At the DFT (r2SCAN) level, SrCaSiO4 (Pnma) shows a theoretical density of 3.49 g/cm^3, an E$_{compound}$ − E$_{competing}$ phases of 7 meV per atom and a cohesive energy per atom of 6.15 eV/atom. In experiments on SrCaSiO4 (α'L, Pna21), the density is 3.946 g/cm³ (X-ray density).

At the DFT (r2SCAN) level, Sn$_{3}$MgCu$_{2}$S$_{8}$ (R-3m) (without spin polarization) shows a theoretical density of 4.46 g/cm^3. When Sn3MgCu2S8 (cubic, Fd-3m) is measured, the density is 4.49 g/cm³ (powder, calculated from lattice parameters, X-ray).

At the DFT (r2SCAN) level, Cu$_{3}$La (Cmcm) shows a theoretical density of 7.79 g/cm^3, an E$_{compound}$ − E$_{competing}$ phases of 25 meV per atom, a cohesive energy per atom of 4.04 eV/atom and a D(E$_{F}$) of 0.47 per eV per atom.

At the DFT (r2SCAN) level, Mn$_{3}$Nb$_{2}$Si (P6$_{3}$/mmc) shows a theoretical density of 7.67 g/cm^3, an E$_{compound}$ − E$_{competing}$ phases of 21 meV per atom, a cohesive energy per atom of 4.85 eV/atom and a D(E$_{F}$) of 0.83 per eV per atom.

At the DFT (r2SCAN) level, CrAg$_{2}$F$_{8}$ (P-1) shows a theoretical density of 4.99 g/cm^3, an E$_{compound}$ − E$_{competing}$ phases of 55 meV per atom and a cohesive energy per atom of 3.40 eV/atom.

According to r2SCAN+rVV10, In$_{3}$CuP$_{2}$S$_{2}$ (P-4m2) has a theoretical density of 4.78 g/cm^3, an E$_{compound}$ − E$_{competing}$ phases of 15 meV per atom and a cohesive energy per atom of 3.64 eV/atom.

At the r2SCAN+U level, MoTl$_{2}$F$_{5}$ (C2/c) shows a theoretical density of 6.88 g/cm^3 and an E$_{compound}$ − E$_{competing}$ phases of -20 meV per atom.

According to DFT (r2SCAN), Zr$_{2}$YN$_{3}$ (C2/m) has a theoretical density of 6.79 g/cm^3, a cohesive energy per atom of 6.93 eV/atom and a D(E$_{F}$) of 0.26 per eV per atom.

According to DFT (r2SCAN), TaSc$_{4}$N$_{5}$ (Immm) has a theoretical density of 6.47 g/cm^3, an E$_{compound}$ − E$_{competing}$ phases of 37 meV per atom, a cohesive energy per atom of 6.83 eV/atom and a D(E$_{F}$) of 0.17 per eV per atom.

At the DFT (r2SCAN) level, MoSnO$_{2}$ (C2/m) shows a theoretical density of 6.99 g/cm^3.

According to DFT (r2SCAN), Lu$_{2}$SrSe$_{4}$ (Pnma) has a theoretical density of 6.70 g/cm^3, an E$_{compound}$ − E$_{competing}$ phases of -27 meV per atom and a cohesive energy per atom of 5.14 eV/atom. When it is measured, the density is 6.74 g/cm³ (CaFe2O4 type, X-ray density).

At the r2SCAN+rVV10 level, Ga2Se3 (P-3m1) shows a theoretical density of 5.63 g/cm^3, an E$_{compound}$ − E$_{competing}$ phases of 169 meV per atom and a cohesive energy per atom of 3.36 eV/atom. When Ga2Se3 (phase not stated) is measured, the cohesive energy is 3.37 eV per atom (heats of formation).